DFT results

formula	symmetry	functional	result
LiN	Immm, #71	r2SCAN meta-GGA	plasma energy (a) 5.9 eV; plasma energy (b) 2.1 eV; plasma energy (c) 2.2 eV
MgPd6Bi	P4/mmm	r2SCAN meta-GGA	plasma energy (a) 4.1 eV; plasma energy (c) 3.9 eV
Ti5In2N3	R-3m, #166	r2SCAN meta-GGA	plasma energy 2.9 eV; root mean square Fermi speed 0.28 ×10⁶ m/s; coupling weighted logarithmic mean phonon energy 32 meV; coupling weighted root mean square phonon energy 40 meV; lambda times mean square phonon energy 830 meV²; phonon energy below which half of lambda lies 30 meV
In5ZnS8	F-43m, #216	r2SCAN meta-GGA	plasma energy 2.9 eV; root mean square Fermi speed 0.60 ×10⁶ m/s; states of both spins at Fermi level 0.20 per eV per atom; electron phonon coupling lambda 0.53; transport electron phonon coupling 0.54; phonon energy below which half of the transport coupling lies 21 meV